Computed values

vacancy-ordered double perovskite cesium hexaiodotellurate(IV) was studied in HSE06, where its calculated minimum vertical gap between the valence and conduction bands equals 2.34 eV.